DFT results

At the DFT (PBEsol) level, InAlSe2 (space group C2/c) shows a volume per atom of 25.0 Å^3/atom.
At the revPBE0 level, RbK2ReO4 (space group I-4, #82) shows a volume per atom of 20.8 Å^3/atom.
According to DFT (PBEsol), spinel CdAl2O4 (space group Fd-3m) has a volume per atom of 10.6 Å^3/atom.
According to MACE-MPA-0 (machine-learned potential), ZnAg4 (space group Immm) has a volume per atom of 17.4 Å^3/atom.